GGA-PBEsol predicts that LaZnSi in P4/nmm (fixed LaZnAl cell) has a ρ × λ parallel to the c axis of 26.94 10⁻¹⁶ Ω m².
HSE gives Ca<sub>4</sub>La<sub>4</sub>IrRu in I4/mmm (+1% equibiaxial strain in (001)) a theoretical electronic band gap of 0.00 eV.
GGA-PBEsol gives ZrTi<sub>2</sub>Pt<sub>3</sub>Si<sub>3</sub> in P3m1 (+1% equibiaxial strain in (0001)) (remark: without LO-TO splitting) a highest Γ-point phonon frequency of 333 cm^-1.
r²SCAN gives VTa<sub>4</sub>MoC<sub>6</sub> in P-3m1 a formation enthalpy of -0.56 eV/atom.
GGA-PBEsol predicts that CaMgScIn in F-43m has a density of states N(E) averaged over approximately E<sub>F</sub> ± 0.2 eV of 0.667 states/eV per atom, a mean Fermi velocity ⟨v<sub>F</sub>⟩ of 2.888 10⁵ m/s, a G<sub>Hill</sub> of 30.65 GPa, a VRH-averaged elastic modulus E of 75.75 GPa, an elastic tensor component C<sub>11</sub> of 67.56 GPa and an elastic tensor component C<sub>12</sub> of 37.83 GPa.
r²SCAN predicts that chalcopyrite CuGaSe2 in I-42d (+1% biaxial strain in the (100) plane, other dimensions held) (remark: without LO-TO splitting) has a highest Γ-point phonon frequency of 238 cm^-1. In experiments on unstrained CuGaSe2 (chalcopyrite, I-42d), the highest zone-centre phonon is 273 cm⁻¹ (single crystal, E mode, Raman).
rVV10 gives Sn2GeSiO6 in R3 a mean atomic volume of 14.6 Å³/atom.
SevenNet-0 (machine-learned potential) predicts that ScAuAg<sub>2</sub> in P4mm has a formation enthalpy of -0.43 eV/atom.
GGA-PBEsol predicts that Be<sub>3</sub>CdS<sub>2</sub>Se<sub>2</sub> in R3m has a harmonic mean of the directional hole effective masses of 0.472 m₀, a G<sub>Hill</sub> of 38.75 GPa, a VRH-averaged elastic modulus E of 99.04 GPa, an elastic tensor component C<sub>11</sub> of 124.4 GPa and an elastic tensor component C<sub>12</sub> of 41.97 GPa.
WC predicts that Nb<sub>2</sub>VRh in P4/mmm (+1.5% equibiaxial strain in (001)) has a density of states N(E) averaged over approximately E<sub>F</sub> ± 0.2 eV of 0.904 states/eV per atom, a mean Fermi velocity ⟨v<sub>F</sub>⟩ of 2.950 10⁵ m/s, an E(ε) − E(0) of 6.165 meV/atom and a mean in-plane stress (negative in compression) of 4.366 GPa.
DFT-LDA predicts that half-Heusler ZrRuTe has a bulk modulus B of 164 GPa.
DFT-LDA predicts that Al2B4N5As in R3 has a harmonic mean of the directional hole effective masses of 1.203 m₀.